First-principles data

Compound; System; Theory; Remark; Result
amorphous Si₃N₄ film surface with NH₂ and NH site densities of 4.3 and 4.3 nm⁻², respectively; "reaction [C2F3O2]* + Hf(NMe2)4 → NMe2* + [C2F3O2]Hf(NMe2)3 (Hf(NMe2)4 = tetrakis(dimethylamido)hafnium) at a full inhibitor layer of CF3COOH (bound by CF3COOH + NH2* → C2O2F3* + NH3; 3.4 per nm²), less one molecule per cell,, 1.16 nm² cell, gas at 10 Pa"; transition-state theory on r2SCAN+rVV10; "not checked against measurements; an unconfirmed saddle; its edge-sharing tetrahedra may be unusually reactive; one patch of a glass that a learned potential made; the slab has a lower form; with estimated vibrations"; "log10(A / s⁻¹) for the reaction from the adsorbed state at 250 °C 9.4; log10 of the first-order rate constant for reaction of the adsorbed species, in s⁻¹, at 250 °C -10.6"
Ru(0001) (clean surface); "reaction Ru(dmbd)(CO)3 → C9H9O3Ru* + H* (by C-H scission; Ru(dmbd)(CO)3 = tricarbonyl(2,3-dimethylbutadiene)ruthenium) at a full inhibitor layer of acetylacetone (enol) (bound by Hacac → C5H7O2* + ½ H2; 2.5 per nm²), less one molecule per cell,, 1.57 nm² cell, gas at 10 Pa"; transition-state theory on r2SCAN+rVV10; "not checked against measurements; the inhibitors move aside, over an unknown barrier; with estimated vibrations"; "log10(A / s⁻¹) for the reaction from the adsorbed state at 250 °C 13.1; log10 of the first-order rate constant for reaction of the adsorbed species, in s⁻¹, at 250 °C 9.2"
W(110) (clean surface); "reaction [C2H3O2]* + Ta(NMe2)5 → NMe2* + [C2H3O2]Ta(NMe2)4* (Ta(NMe2)5 = pentakis(dimethylamido)tantalum) at a full inhibitor layer of acetic acid (bound by AcOH → C2H3O2* + ½ H2; 7.4 per nm²), 1.48 nm² cell, gas at 10 Pa"; transition-state theory on r2SCAN+rVV10; "not checked against measurements; a surface atom is drawn up, over an unknown barrier; from a constrained structure, not a true saddle; with estimated vibrations"; "log10(A / s⁻¹) for the reaction from the adsorbed state at 250 °C 9.6; log10 of the first-order rate constant for reaction of the adsorbed species, in s⁻¹, at 250 °C -66.6"
bare TiN(100); "reaction [C2H5O]* + Ru(EtCp)(dmpd) → dmpd* + [C2H5O]Ru(EtCp) (Ru(EtCp)(dmpd) = (2,4-dimethylpentadienyl)(ethylcyclopentadienyl)ruthenium) at a full inhibitor layer of ethanol (bound by EtOH → C2H5O* + ½ H2; 6.7 per nm²), less one molecule per cell,, 1.78 nm² cell, gas at 10 Pa"; transition-state theory on r2SCAN+rVV10; "not checked against measurements; from a constrained structure, not a true saddle; with estimated vibrations"; "log10(A / s⁻¹) for the reaction from the adsorbed state at 250 °C 13.6; log10 of the first-order rate constant for reaction of the adsorbed species, in s⁻¹, at 250 °C -38.8"
a-SiO₂ with an OH site density of 4.1 sites/nm²; "reaction [C2H3O2]* + Hf(MeCp)2Me2 → Me* + [C2H3O2]Hf(MeCp)2Me (Hf(MeCp)2Me2 = dimethylbis(methylcyclopentadienyl)hafnium) at a full inhibitor layer of acetic acid (bound by AcOH + OH* → C2H3O2* + H2O; 3.4 per nm²), less one molecule per cell,, 1.45 nm² cell, gas at 10 Pa"; transition-state theory on r2SCAN+rVV10; "not checked against measurements; from a constrained structure, not a true saddle; one patch of a glass that a learned potential made; the slab has a lower form; with estimated vibrations"; "log10(A / s⁻¹) for the reaction from the adsorbed state at 250 °C 11.2; log10 of the first-order rate constant for reaction of the adsorbed species, in s⁻¹, at 250 °C -1.4"
a-HfO₂ with an OH site density of 6.7 sites/nm²; "reaction O-H* + Ru(tmm)(CO)3 → O-Ru(CO)3(tmm·H)* (Ru(tmm)(CO)3 = tricarbonyl(trimethylenemethane)ruthenium) at a full inhibitor layer of acetic acid (bound by AcOH + OH* → C2H3O2* + H2O; 6.7 per nm²), less one molecule per cell,, 1.19 nm² cell, gas at 10 Pa"; transition-state theory on r2SCAN+rVV10; "not checked against measurements; a surface atom is drawn up, over an unknown barrier; an unconfirmed saddle; one patch of a glass that a learned potential made; with estimated vibrations"; "log10(A / s⁻¹) for the reaction from the adsorbed state at 250 °C 11.9; log10 of the first-order rate constant for reaction of the adsorbed species, in s⁻¹, at 250 °C -1.8"
bare Cu(111); "reaction Hf(NMe2)4 → Hf(NMe2)3* + NMe2* (Hf(NMe2)4 = tetrakis(dimethylamido)hafnium) at a full inhibitor layer of 1-hexyne (bound by BuCCH → C6H9* + ½ H2; 6.1 per nm²), less one molecule per cell,, 1.48 nm² cell, gas at 10 Pa"; transition-state theory on r2SCAN+rVV10; "not checked against measurements; a surface atom is drawn up, over an unknown barrier; from a constrained structure, not a true saddle; its electronic state is in doubt; the inhibitors move aside, over an unknown barrier; with estimated vibrations"; "log10(A / s⁻¹) for the reaction from the adsorbed state at 250 °C 9.9; log10 of the first-order rate constant for reaction of the adsorbed species, in s⁻¹, at 250 °C -33.1"
a-TiO₂ with an OH site density of 4.1 sites/nm²; "reaction O-H* + Ru(tmm)(CO)3 → O-Ru(CO)3(tmm·H)* (Ru(tmm)(CO)3 = tricarbonyl(trimethylenemethane)ruthenium) at a full inhibitor layer of butylphosphonic acid (bound by BuPO3H2 + OH* → PC4H10O3* + H2O; 3.4 per nm²), less one molecule per cell,, 1.46 nm² cell, gas at 10 Pa"; transition-state theory on r2SCAN+rVV10; "not checked against measurements; a higher saddle may lie on the way; a lower path may exist; from a constrained structure, not a true saddle; one patch of a glass that a learned potential made; the reference layer relaxed to a lower form; with estimated vibrations"; "log10(A / s⁻¹) for the reaction from the adsorbed state at 250 °C 12.7; log10 of the first-order rate constant for reaction of the adsorbed species, in s⁻¹, at 250 °C -14.4"
bare Mo(110); "reaction MoCl5 → MoCl4* + Cl* at a full inhibitor layer of ethanethiol (bound by EtSH → C2H5S* + ½ H2; 5.9 per nm²), 1.54 nm² cell, gas at 10 Pa"; transition-state theory on r2SCAN+rVV10; "not checked against measurements; each molecule is taken to wait as the bound ion; from a constrained structure, not a true saddle; the adsorbed precursor is ionized, so this holds only at about one per cell; the inhibitors move aside, over an unknown barrier; the top may be a constrained point on the way into the layer; with estimated vibrations"; "log10(A / s⁻¹) for the reaction from the adsorbed state at 400 °C 12.4; log10 of the first-order rate constant for reaction of the adsorbed species, in s⁻¹, at 400 °C 2.0"
a-Al₂O₃ with an OH site density of 7.2 sites/nm²; "reaction O-H* + MoCl5 → O-MoCl4* + HCl at a full inhibitor layer of isopropanol (bound by iPrOH + OH* → C3H7O* + H2O; 3.6 per nm²), less one molecule per cell,, 1.11 nm² cell, gas at 10 Pa"; transition-state theory on r2SCAN+rVV10; "not checked against measurements; one patch of a glass that a learned potential made; the slab has a lower form; with estimated vibrations"; "log10(A / s⁻¹) for the reaction from the adsorbed state at 400 °C 13.0; log10 of the first-order rate constant for reaction of the adsorbed species, in s⁻¹, at 400 °C 7.7"
Si(100)-(2×1), with one H on each dimer atom; reaction Si-H* + Mo(C6H6)2 → Si-Mo(C6H6)(C6H6·H)*, 1.18 nm² cell, gas at 10 Pa; transition-state theory on r2SCAN+rVV10; "this method missed its lab check on sticking probabilities; a lower path may exist; with estimated vibrations"; "log10(A / s⁻¹) for the reaction from the adsorbed state at 250 °C 13.3; log10 of the first-order rate constant for reaction of the adsorbed species, in s⁻¹, at 250 °C -7.2"
bare Co(0001); "reaction Ru(tmm)(CO)3 → Ru(tmm)(CO)2* + CO* (Ru(tmm)(CO)3 = tricarbonyl(trimethylenemethane)ruthenium) at a full inhibitor layer of 3-hexyne (bound by hexyne → C6H9* + ½ H2; 3.4 per nm²), 1.47 nm² cell, gas at 10 Pa"; transition-state theory on r2SCAN+rVV10; "not checked against measurements; from a constrained structure, not a true saddle; the top may be a constrained point on the way into the layer; with estimated vibrations"; "log10(A / s⁻¹) for the reaction from the adsorbed state at 250 °C 11.3; log10 of the first-order rate constant for reaction of the adsorbed species, in s⁻¹, at 250 °C -11.8"